Ca4Rh8P7 (No. 11) by r2SCAN meta-GGA => Ca 3d projected DOS at the Fermi level (states/eV per Ca atom) 0.32, Rh 4d projected DOS at the Fermi level (states/eV per Rh atom) 0.46, P 3p projected DOS at the Fermi level (states/eV per P atom) 0.34